| formula | case | functional | remark | result |
|---|---|---|---|---|
| Ti-doped In2O3 (Ia-3, 4.8×10²⁰ cm⁻³, 1.56% of In sites substituted) | ordered array of neutral impurities, 6 nearest-neighbor O, pure host's r2SCAN lattice, local symmetry 2, spin-orbit coupling neglected | LAK on r²SCAN geometries | the same calculation in HSE06 missed its lab check; another form is close in energy, and other methods may prefer it | Fermi level relative to the valence band maximum 2.746 eV; energy upshift ΔE of the fundamental absorption edge 0.838 eV; electron optical mass 0.344 m0; ωp (unscreened) 1.38 eV |
| R3m phase of InGaZnO4 with hafnium impurities occupying 4% of the zinc lattice sites (4.9×10²⁰ per cm³) | Ga/Zn layer-ordered crystal, periodic neutral dopants, pristine r2SCAN cell, no SOC | TASK on r²SCAN geometries | the same calculation in HSE06 missed its lab check | Fermi level relative to the valence band maximum 3.678 eV; energy upshift ΔE of the fundamental absorption edge 1.016 eV; electron optical mass 0.418 m0; ωp (unscreened) 1.80 eV |
| ZnO (P63mc) with I on 1.39% of the O sites (5.9×10²⁰ cm⁻³) | periodic array of neutral dopants, at the undoped r2SCAN lattice, no spin-orbit coupling | DFT-r2SCAN | the same calculation in HSE06 missed its lab check | Fermi level relative to the valence band maximum 2.111 eV; energy upshift ΔE of the fundamental absorption edge 0.966 eV; electron optical mass 0.394 m0; ωp (unscreened) 1.43 eV |
| InSb (F-43m) with Te on 3.12% of the Sb sites (4.5×10²⁰ cm⁻³) | periodic array of neutral dopants, at the undoped r2SCAN+rVV10 lattice, no spin-orbit coupling | TASK on r²SCAN geometries | the same calculation in HSE06 missed its lab check; the sampled k-points may miss some valleys | Fermi level relative to the valence band maximum 1.394 eV; energy upshift ΔE of the fundamental absorption edge 1.086 eV; electron optical mass 0.197 m0; ωp (unscreened) 1.78 eV |
| Zn2SnO4 (P4122) with F on 6.25% of the O sites (3.1×10²¹ cm⁻³) | periodic array of neutral dopants, site beside 3 Zn and 1 Sn, at the undoped r2SCAN lattice, site symmetry 1, no spin-orbit coupling | LAK on r²SCAN geometries | the same calculation in HSE06 missed its lab check; another form is close in energy, and other methods may prefer it; the Fermi level is uncertain | Fermi level relative to the valence band maximum 3.880 eV; energy upshift ΔE of the fundamental absorption edge 1.615 eV |
| GaAlAs2:Si (P-4m2, [Si] = 3.4×10²⁰ cm⁻³, 3.12% of Ga sites) | periodically doped ordered alloy, neutral impurities, r2SCAN cell parameters from before doping, excluding SOC | DFT-r2SCAN | the same calculation in HSE06 missed its lab check; the sampled k-points may miss some valleys | Fermi level relative to the valence band maximum 1.746 eV; energy upshift ΔE of the fundamental absorption edge 0.253 eV; electron optical mass 0.288 m0; ωp (unscreened) 1.28 eV |
| I-doped ZnTe (F-43m, 5.6×10²⁰ cm⁻³, 3.12% of Te sites substituted) | periodic dopant array, charge state q = 0, cell fixed to the undoped r2SCAN+rVV10 lattice, no SOC | HSE06 on r²SCAN geometries | this method missed its lab check; the sampled k-points may miss some valleys | Fermi level relative to the valence band maximum 2.892 eV; energy upshift ΔE of the fundamental absorption edge 0.675 eV; electron optical mass 0.253 m0; ωp (unscreened) 1.74 eV |
| rutile GeO2 (P42/mnm) with Cl on 1.04% of the O sites (7.5×10²⁰ cm⁻³) | periodic array of neutral dopants, at the undoped r2SCAN lattice, no spin-orbit coupling | LAK on r²SCAN geometries | the same calculation in HSE06 missed its lab check | Fermi level relative to the valence band maximum 3.718 eV; energy upshift ΔE of the fundamental absorption edge 0.999 eV; electron optical mass 0.425 m0; ωp (unscreened) 1.56 eV |
| Br-doped InGaZnO4 (R3m, 6.25% of O sites substituted, 3.1×10²¹ cm⁻³) | Ga and Zn on distinct layers, neutral supercell dopants, site coordinated by 1 Ga + 3 Zn, host r2SCAN lattice constants, 3m site symmetry, SOC neglected | DFT-r2SCAN | the same calculation in HSE06 missed its lab check; the structure may be peculiar to so small a cell; the Fermi level is uncertain | Fermi level relative to the valence band maximum 3.766 eV; energy upshift ΔE of the fundamental absorption edge 2.022 eV |
| ZnO:H (P6₃mc) with [H] = 5.9×10²⁰ cm⁻³ (1.39% of O sites) | regularly spaced neutral dopants, constrained to the pristine r2SCAN cell, no SO coupling | DFT-r2SCAN | the same calculation in HSE06 missed its lab check | Fermi level relative to the valence band maximum 2.123 eV; energy upshift ΔE of the fundamental absorption edge 0.978 eV; electron optical mass 0.425 m0; ωp (unscreened) 1.38 eV |
| cubic ZnS (F-43m) with a 6.25% Al fraction on the Zn sublattice (1.6×10²¹ cm⁻³) | regularly spaced neutral dopants, constrained to the pristine r2SCAN cell, no SO coupling | LAK on r²SCAN geometries | the same calculation in HSE06 missed its lab check; the Fermi level is uncertain; the sampled k-points may miss some valleys | Fermi level relative to the valence band maximum 4.295 eV; energy upshift ΔE of the fundamental absorption edge 1.253 eV |
| InN:O (P6₃mc) with [O] = 4.5×10²⁰ cm⁻³ (1.39% of N sites) | regularly spaced neutral dopants, constrained to the pristine r2SCAN cell, no SO coupling | LAK on r²SCAN geometries | the same calculation in HSE06 missed its lab check | Fermi level relative to the valence band maximum 1.489 eV; energy upshift ΔE of the fundamental absorption edge 1.246 eV; electron optical mass 0.328 m0; ωp (unscreened) 1.37 eV |
| anatase TiO2 (I41/amd) containing 1.8×10²¹ cm⁻³ substitutional H on O sites (3.12% site fraction) | regularly spaced neutral dopants, constrained to the pristine r2SCAN cell, no SO coupling | DFT-r2SCAN | the same calculation in HSE06 missed its lab check; the Fermi level is uncertain | Fermi level relative to the valence band maximum 3.135 eV |
| MgZnO2:Al (space group Pmc2₁) with Al substituting 12.5% of Mg, [Al_Mg] = 2.6×10²¹ cm⁻³ | periodically doped ordered alloy, neutral impurities, r2SCAN cell parameters from before doping, excluding SOC | LAK on r²SCAN geometries | the same calculation in HSE06 missed its lab check | Fermi level relative to the valence band maximum 4.346 eV; energy upshift ΔE of the fundamental absorption edge 1.518 eV; electron optical mass 0.598 m0; ωp (unscreened) 2.47 eV |
| substitutionally Te-doped InAlP2 (P-4m2, 3.12% of P sites, 6.8×10²⁰ cm⁻³) | periodically doped ordered alloy, neutral impurities, r2SCAN cell parameters from before doping, excluding SOC | HSE06 on r²SCAN geometries | this method missed its lab check; the sampled k-points may miss some valleys | Fermi level relative to the valence band maximum 2.512 eV; electron optical mass 0.412 m0; ωp (unscreened) 1.51 eV |
| MgZnO2:Ta (space group Pmc2₁) with Ta substituting 6.25% of Mg, [Ta_Mg] = 1.3×10²¹ cm⁻³ | ordered alloy, periodic array of neutral dopants, at the undoped r2SCAN lattice, site symmetry 1, no spin-orbit coupling | DFT-r2SCAN | the same calculation in HSE06 missed its lab check; another form is close in energy, and other methods may prefer it | Fermi level relative to the valence band maximum 3.857 eV; energy upshift ΔE of the fundamental absorption edge 1.211 eV; electron optical mass 0.650 m0; ωp (unscreened) 1.68 eV |
| MgZnO2:Al (space group Pmc2₁) with Al substituting 12.5% of Zn, [Al_Zn] = 2.6×10²¹ cm⁻³ | periodically doped ordered alloy, neutral impurities, r2SCAN cell parameters from before doping, excluding SOC | DFT-r2SCAN | the same calculation in HSE06 missed its lab check | Fermi level relative to the valence band maximum 4.198 eV; energy upshift ΔE of the fundamental absorption edge 1.566 eV; electron optical mass 0.607 m0; ωp (unscreened) 2.45 eV |
| Si3Ge:As (P-4m2, [As] = 3.8×10²⁰ cm⁻³, 1.04% of Si sites) | ordered-alloy crystal, periodically repeated neutral dopant, C2v site next to 2 Si and 2 Ge, fixed undoped r2SCAN cell, no spin–orbit coupling | HSE06 on r²SCAN geometries | this method missed its lab check; another form is close in energy, and other methods may prefer it; the sampled k-points may miss some valleys | Fermi level relative to the valence band maximum 1.176 eV; electron optical mass 0.427 m0; ωp (unscreened) 1.10 eV |